DFT results

crystal  space group  method  remark  magnetic moment per atom [μB/atom]
AsBa2CoO6  R-3m  DFT (r2SCAN)  the magnetic order is undecided  0.04